Q: What does r²SCAN+rVV10 give for the (0001) surface of Li5Ta24Se49 (space group P3m1)?
A: The surface energy per unit area is 0.12 J m⁻².

Q: What does r²SCAN+rVV10 give for the (11-20) surface of GaAl3Te5 (space group R32) (remark: may be polar)?
A: The surface energy per unit area is 0.35 J m⁻².

Task: estimate the r2SCAN result for the (001) face of CdZrSn5O13 (space group C2/m).
Answer: surface energy per unit area 1.15 J m⁻²

Q: What does r2SCAN give for the (0001) face of Zr3Sn2N2 (space group R-3m)?
A: The surface energy per unit area is 0.58 J m⁻².

Task: estimate the r2SCAN result for the (010) surface of Rb4SrO2(O2) (space group Cccm).
Answer: surface energy per unit area 0.30 J m⁻²

Task: estimate the r2SCAN result for the (010) face of LaTaO4 (space group Cmc2_1).
Answer: surface energy per unit area 0.80 J m⁻²

Task: estimate the r2SCAN result for the (110) face of Zr3Se (space group P4_2/n).
Answer: surface energy per unit area 1.43 J m⁻²

Task: estimate the r²SCAN+rVV10 result for the (010) surface of Zn4S3Cl2 (space group Pmn21).
Answer: surface energy per unit area 0.14 J m⁻²

Task: estimate the r²SCAN+rVV10 result for the (11-20) face of NaLiMgSn2Se4 (space group R3m).
Answer: surface energy per unit area 0.50 J m⁻²

Q: What does r2SCAN give for the (111) face of YbGaAlSe2S2 (space group P4) (remark: perhaps lowered by a distortion)?
A: The surface energy per unit area is 0.60 J m⁻².

Task: estimate the r2SCAN result for the (11-1) face of Na3Li4SrAg2Mg2Te8 (space group C2).
Answer: surface energy per unit area 0.31 J m⁻²

Q: What does r2SCAN give for the (01-13) surface of Pa2C (space group P-3m1)?
A: The surface energy per unit area is 1.30 J m⁻².